## Sr₃YRhO₆ (space group R-3c)
DFT-r2SCAN results
vibrational Helmholtz energy A_vib at 50 K: 54 meV atom⁻¹
vibrational Helmholtz energy A_vib at 100 K: 52 meV atom⁻¹
vibrational Helmholtz energy A_vib at 200 K: 42 meV atom⁻¹
vibrational Helmholtz energy A_vib at 298 K: 22 meV atom⁻¹
vibrational Helmholtz energy A_vib at 600 K: -75 meV atom⁻¹
vibrational Helmholtz energy A_vib at 1000 K: -262 meV atom⁻¹

## Ca₆RuN₅ (space group Cmcm)
DFT-r2SCAN results
remark: without LO-TO splitting
maximum zone-center phonon frequency (no LO-TO splitting): 779 cm-1